Simulation summary

formula	space group	case	method	result
rhombohedral MgTi3O6	#146	spin polarisation off	DFT-r2SCAN	volume 10 Å³/atom
monoclinic BiRuO3F2	#15	-	DFT-r2SCAN	largest atomic moment 1.35 μB; magnetisation 0.00 T; lead of parallel spins over the best other order -174 meV per magnetic atom
triclinic Ba3SrCu2Se4	#2	-	DFT-r2SCAN	net moment 0.0 μB/atom
triclinic C42H22O2N6S8	#2	-	HSE06+D3	volume 11 Å³/atom
Mg4VO5	R-3m	bands: r2scan, kelvin: 600	r2SCAN+DMFT on the frontier bands at 600 K, paramagnetic	paramagnet's gap by DMFT on the frontier bands 5.3 eV; paramagnet's lasting local moment along one axis by DMFT on the frontier bands 3 μB
monoclinic InMo3O3	#12	-	DFT-r2SCAN	energy of formation -1.3 eV/atom
TiNb2Fe2Ru2Ga	P-4m2	-	DFT-PBEsol	density 9.27 g/cm³; energy above competing phases 99 meV/atom; states at Fermi level 0.57 per eV per atom
triclinic GeNb2O5	#1	-	DFT-r2SCAN	volume 15 Å³/atom
cubic Pt2Ga3Si	#224	-	DFT-r2SCAN	bulk modulus 144 GPa
trigonal GaGeBi2	#156	-	r2SCAN+rVV10	computed band gap 0.0 eV
triclinic AgAuCF6	#2	-	a learned potential, harmonic, on a structure that the potential relaxed and DFT didn't	lowest optical phonon at Γ (negative if imaginary) by a learned potential 4 cm⁻¹; highest phonon at Γ without the LO shift by a learned potential 1352 cm⁻¹; lowest phonon among the waves that double the cell (negative if imaginary) by a learned potential 1 cm⁻¹; top of the phonon spectrum by a learned potential 1352 cm⁻¹
orthorhombic BaCdAlF7	#64	-	DFT-r2SCAN	volume 13 Å³/atom
rhombohedral CuAuGa2Al2	#166	-	DFT-r2SCAN	computed band gap 0.0 eV
trigonal Hf2VRu3(21-32) slab	#164	-	DFT-r2SCAN	work function 3.7 eV
monoclinic potassamide (KNH2)	#11	-	diffusion Monte Carlo on cohesion (with LDA's fixed nodes)	cohesive energy by diffusion Monte Carlo 3.06 eV per atom
monoclinic Ag2ZnSnS3	#9	-	r2SCAN+rVV10	computed least direct gap 1.12 eV